Within DFT-r2SCAN, ZrCu (Cmcm) is found to have a total magnetic moment per atom of 0.0 μB/atom.

Within DFT-r2SCAN, TiTc3 (R-3m) is found to have a total magnetic moment per atom of 0.0 μB/atom.